With collision-limit rate theory on PBE0-D3(BJ)//ωB97X-D3(BJ), we obtain for the gas-phase ligand exchange Ti(N(CH3)2)2Cl2 + AlCl3 → Ti(N(CH3)2)Cl3 + Al(N(CH3)2)Cl2 (remark: not checked against measurements; no saddle was found, and the real rate may be far lower; the pair may be trapped as a complex) a log10 of an upper bound on the high-pressure-limit rate coefficient in cm³ molecule⁻¹ s⁻¹ at 100 °C of -10.0, a log10 of an upper bound on the high-pressure-limit rate coefficient in cm³ molecule⁻¹ s⁻¹ at 200 °C of -9.9, a log10 of an upper bound on the high-pressure-limit rate coefficient in cm³ molecule⁻¹ s⁻¹ at 300 °C of -9.9 and a log10 of an upper bound on the high-pressure-limit rate coefficient in cm³ molecule⁻¹ s⁻¹ at 400 °C of -9.8.